Computed values

TaNbO5 in Pm, +1% uniaxial strain along [001] / DFT-LDA / unit cell dimension a: 3.789 angstrom / unit-cell edge length c: 6.781 angstrom / density: 6.298 g cm⁻³ / maximum first-shell O–neighbour separation r_max: 2.230 angstrom / average transverse strain: -0.416 %
ordered Sn0.25Si0.25Ge0.5 in R3m / DFT (PBE) / density: 4.700 g cm⁻³ / ⟨d_NN⟩: 2.490 angstrom